First-principles data

compound & symmetry & functional & remark & effective mass of electrons [m0] \\
\hline
Mg2Sn2P3As & C2 & PBEsol+D3(BJ) & - & 0.12 \\
hexagonal ordered Rb₀.₅Li₀.₅O & P6₃/mmc & DFT (r2SCAN) & - & 0.46 \\
triclinic ScAsS₃Se & P1 & DFT (r2SCAN) & - & 0.96 \\
CsBe4P3 & P4/mmm & DFT (r2SCAN) & doubtful & 0.36 \\
rhombohedral Sr₃Mn₂O₈ & R3̄m & r2SCAN+rVV10 & - & 1.66 \\
orthorhombic Cs₄Br₂IClF₄ & Amm2 & DFT (PBEsol) & - & 1.38 \\
monoclinic Zn₃PCl₂I & Pm & GLLB-SC & - & 0.28 \\
orthorhombic SrMgZn₂H₇F & Amm2 & DFT (r2SCAN) & - & 0.37 \\
Pt3SO5 & R3 & DFT (LDA) & - & 0.92 \\
rhombohedral LuGaO₃ & R32 & DFT (r2SCAN) & - & 0.34 \\
tetragonal LaSi₂NbO₈ & I4̄m2 & DFT (PBEsol) & doubtful & 3.51 \\
rhombohedral LiLu₂NbO₆ & R3 & TASK & doubtful & 4.39 \\
Zn6SSe2Te3 & P3m1 & WC & - & 0.10 \\
monoclinic ordered CaMg₂Te₁.₅S₁.₅ & C2/m & GAM & - & 0.46 \\
orthorhombic CaMgTe₂ & Cmcm & LMBJ & - & 0.75 \\
triclinic ordered PTeSe₀.₅S₀.₅ & P1̄ & DFT (PBEsol) & - & 0.33 \\
tetragonal Pb₆SnSe₇ & I4/mmm & hybrid DFT (HSE06) & - & 0.14 \\
AgBSiO4 & I-4 & MS-PBEl & - & 0.50 \\
trigonal ScCu₃Ga₂O₆ & P3̄m1 & DFT (PBEsol) & - & 0.49 \\
monoclinic K₂CaCl₄ & C2/m & DFT (PBEsol) & doubtful & 0.45 \\
tetragonal Sr₂ScO₃Cl & P4/nmm & r2SCAN+D3(BJ)-ATM & - & 0.52 \\
rhombohedral Ag₆N₂O₆SeS & R3 & HLE17 & - & 0.52 \\
orthorhombic ordered Ba₀.₅Sr₀.₅S₀.₂₅Se₀.₇₅ & Pmmm & rMS-RPBEl & doubtful & 0.43 \\
Mg2Cd4SeSTe4 & C2 & DFT (PBEsol) & - & 0.07 \\